First-principles data

the reaction AlH3(N(CH3)3)* → AlH2(N(CH3)3)* + H* on Mo(110) precovered with 2.9 (CH3)3CN per nm², 1.75 nm² cell by harmonic transition-state theory on optB88-vdW//rev-vdW-DF2 (remark: the same calculation in rev-vdW-DF2 missed its lab check on clean surfaces' barriers; it may split as it lands; may be too fast, as any rise to the separated fragments isn't counted) => log10 k<sub>fwd</sub> (s⁻¹) at 200 °C 11.7, log10 k<sub>fwd</sub> (s⁻¹) at 300 °C 12.0, log10 k<sub>fwd</sub> (s⁻¹) at 400 °C 12.2
Sn_Ni substitutional defect at the (011) twin boundary of MnP-type NiSi, 3.01 at/nm² of solute by DFT-r2SCAN (remark: the solute changed the boundary's structure) => shortest Sn–Ni interatomic distance 2.62 Å, shortest Sn–Si interatomic distance 2.63 Å, Bader charge q<sub>B</sub> of the Sn impurity 0.41 e, additional expansion perpendicular to the boundary plane vs. the clean boundary 0.57 Å
oxidation of the Si-Ge linkage of the cluster SiH<sub>2</sub>(OH)-GeH<sub>3</sub>, modelling SiGe, by aqueous CH₃COOOH in the presence of HF, nonconcerted oxidation, 3 additional explicit H₂O, 1 M preformed etchant complex by LC-ωPBE-D3(BJ)/SMD//B3LYP-D4 (remark: this method missed its lab check; the change with temperature is unreliable; ωB97M-V's barriers for Ge and SiGe are far above those from measured etch rates) => log10 of the per-bond transition state theory rate in s⁻¹ at 80 °C with 1 M preformed etchant complex -3.1
OH-terminated amorphous InGaZnO<sub>4</sub> (6.9 OH nm⁻²), band of the O-H stretch of hydrogen-bonded OH bonded to Ga and In (one mode per cell) at the reacting site after the step O-H* + AlMe3 → O-AlMe2* + CH4, cell area 1.2 nm² by DFT-PBEsol (remark: not checked against measurements; one small patch, and a learned potential made the glass; the product may have lower forms) => IR intensity per cell with the field normal to the surface 20 km/mol